Calculated properties

Al$_5$PtZn (space group P4/mmm), on the lattice of MgPtAl5 by r2SCAN meta-GGA → DOS near E$_F$ (about ±0.2 eV) 0.352 states/eV per atom
Mg$_2$Pb$_2$S$_5$Sn (space group R3m) by HSE06 hybrid DFT → computed energy gap 0.8 eV
Pd3CoAg2 (space group P4/mmm) by PBEsol+SOC → DOS near E$_F$ (about ±0.4 eV) 0.831 states/eV per atom, maximum spin magnetic moment on a single atom 2.038 μB, max. abs. orbital moment on a single atom 0.119 μB
InN$_3$ScY (space group P3m1), -3% biaxial strain in the (0001) plane, other dimensions held by PET-OMAD-S (machine-learned potential) → strain energy 33.74 meV per atom, average in-plane stress (tensile positive) -15.23 GPa
CuAu-ordered GaInSb$_2$ (space group P$\bar{4}$m2) by GGA-PBEsol → computed energy gap 0.0 eV; vs experiment: Ga0.5In0.5Sb (alloy, F-43m): band gap = 0.43 eV
Ta2NbRu6Pt3 (space group C2/m), at 2 GPa by r2SCAN meta-GGA → lowest optical phonon frequency at Γ (imaginary shown as negative) 95.66 cm⁻¹
LaScGa2 (space group P4/mmm) by r2SCAN meta-GGA → lowest optical phonon frequency at Γ (imaginary shown as negative) 83.03 cm⁻¹
Cu3O (space group P-31m) by r2SCAN-L → DOS near E$_F$ (about ±0.2 eV) 0.227 states/eV per atom
BiFTe (space group P6$_3$mc) by r2SCAN meta-GGA → static dielectric constant κ 40
BIn$_2$NP$_2$ (space group Cm), -1.5% uniaxial strain along [001] by r2SCAN meta-GGA (remark: without LO-TO splitting) → highest-frequency Γ mode without LO–TO splitting 930 cm⁻¹
Al$_3$FeTi$_2$ (space group R$\bar{3}$m) by AM05 → total magnetic moment per atom 0.2 μB per atom
TaMoCo6 (space group P4/mmm) by GGA-PBEsol → DOS near E$_F$ (about ±0.2 eV) 0.936 states/eV per atom, polycrystalline shear modulus in the Voigt-Reuss-Hill approximation 159.4 GPa, E$_{VRH}$ 402.6 GPa, C$_{11}$ 440.6 GPa, C$_{12}$ 205.0 GPa, C$_{13}$ 204.4 GPa